interstitial O atom in the vicinity of the SiO2/Si3N4 interface, 5.8 Å into amorphous SiO2 from interface 1, bonded to 1 O + 1 Si at charge 0 and to 2 Si at charge -2; HISS (remark: one site in one model; one charge is only metastable; the defect moves or rebonds away from this site; its depth differs with its charge; the same calculation in HSE06 missed its lab check); -1/-2 trap level above the valence band edge of amorphous Si3N4: -0.02 eV